## Al2SeS, sheet
MACE-MPA-0 (machine-learned potential) results
average in-plane Young's modulus Y<sub>2D</sub>: 70.97 N/m

## Sn<sub>2</sub>SSe, atomically thin sheet
SevenNet-0 (machine-learned potential) results
average in-plane Young's modulus Y<sub>2D</sub>: 25.63 N/m

## GaTe, atomically thin sheet
r2SCAN results
average in-plane Young's modulus Y<sub>2D</sub>: 64.46 N/m

## SnMgO2, sheet
MACE-MPA-0 (machine-learned potential) results
average in-plane Young's modulus Y<sub>2D</sub>: 37.97 N/m

## SrBrI, atomically thin sheet
SevenNet-l3i5 (machine-learned potential) results
average in-plane Young's modulus Y<sub>2D</sub>: 12.79 N/m

## WSSe, sheet
PBEsol results
average in-plane Young's modulus Y<sub>2D</sub>: 123.9 N/m

## MoSe<sub>2</sub>, atomically thin sheet
PW91 results
average in-plane Young's modulus Y<sub>2D</sub>: 102.6 N/m

## WTe<sub>2</sub>, atomically thin sheet
PBE results
average in-plane Young's modulus Y<sub>2D</sub>: 86.03 N/m

## NbS2, sheet
SevenNet-0 (machine-learned potential) results
average in-plane Young's modulus Y<sub>2D</sub>: 72.75 N/m

## PbBi2Se4, sheet
r2SCAN results
average in-plane Young's modulus Y<sub>2D</sub>: 86.03 N/m

## TiSe<sub>2</sub>, atomically thin sheet
GFN1-xTB (tight binding) results
average in-plane Young's modulus Y<sub>2D</sub>: 35.72 N/m

## WSe<sub>2</sub>, atomically thin sheet
PBE results
average in-plane Young's modulus Y<sub>2D</sub>: 115.8 N/m

## TiS<sub>2</sub>, atomically thin sheet
LDA results
average in-plane Young's modulus Y<sub>2D</sub>: 87.45 N/m

## PbI2, sheet
r2SCAN results
average in-plane Young's modulus Y<sub>2D</sub>: 14.84 N/m

## CdZnI<sub>4</sub>, atomically thin sheet
PET-MAD-S 1.6 (machine-learned potential) results
average in-plane Young's modulus Y<sub>2D</sub>: 25.52 N/m

## PbS, sheet
PBEsol results
average in-plane Young's modulus Y<sub>2D</sub>: 55.22 N/m